Calculated properties

Formula & System & Method & Remark & C11 component of the monolayer's 2D stiffness tensor [N/m] & C12 component of the monolayer's 2D stiffness tensor [N/m] \\
\hline
parallel GaS bilayer along the AbbA BccB → AbbA CaaC sliding path & biaxially strained by +4%, stacking written from the bottom layer up, anion sites capitalized & DFT (LDA) & not checked against measurements & 70.5 & 11.5 \\